## Ti(NMe2)4 (TDMAT) adsorbed on the pristine Al(111) surface, not dissociated, surface concentration 0.91E14 cm-2
r²SCAN+rVV10 results
remark: partly dissociated, with a bond stretched by over 18%
change in work function on adsorption (ΔΦ): -1.36 eV

## MgCp2 adsorbed on bare Ti(0001), coverage 0.84 per nm², intact
r²SCAN+rVV10 results
remark: the slab's magnetism is unchecked; the slab's magnetism is probably much exaggerated; at best metastable, as a reacted form is lower in r2SCAN+rVV10
change in work function on adsorption (ΔΦ): -0.68 eV
absolute value of the Hirshfeld magnetic moment on the adsorbate: 0.29 μ_B

## CO adsorbed at 13.9 N nm⁻² precoverage on the Al-terminated γ-TiAl(110) surface, 1.37 nm² surface supercell
rev-vdW-DF2 results
remark: the surface itself rearranges; the layer rearranges into a higher form than its reference, and a lower one may exist; the layer has a lower arrangement that the search missed; may include a further rebuilding of the surface
ΔΦ$_{ads}$: 0.01 eV
highest adsorbate normal-mode frequency (harmonic approximation): 820 cm⁻¹

## AlH3(N(CH3)3) adsorbed on Al-terminated Al3Ti(110) precovered with 7.1 CH3 per nm², 1.4 nm² surface supercell
rev-vdW-DF2 results
remark: an adsorbed state may be short-lived; the layer has a lower arrangement that the search missed; the search may have missed a lower arrangement of the layer; the layer is metastable
ΔΦ$_{ads}$: -0.83 eV
highest adsorbate normal-mode frequency (harmonic approximation): 3103 cm⁻¹

## Br adsorbed on the Si-terminated (112) surface of tetragonal MoSi$_2$ with 12.1 preadsorbed O atoms per nm², 1.24 nm² surface supercell
rev-vdW-DF2 results
remark: the surface itself rearranges; the layer rearranges into a higher form than its reference, and a lower one may exist; the layer has a lower arrangement that the search missed; may include a further rebuilding of the surface
ΔΦ$_{ads}$: -0.20 eV
highest adsorbate normal-mode frequency (harmonic approximation): 227 cm⁻¹

## Al(Me-amd)(C2H5) adsorbed on Al-terminated Ni2Al3(10-11), Me-amd: N,N'-dimethylacetamidinate
rev-vdW-DF2 results
ΔΦ (after minus before adsorption) at one adsorbate per 1.21 nm²: -0.38 eV
highest adsorbate normal-mode frequency (harmonic approximation): 3002 cm⁻¹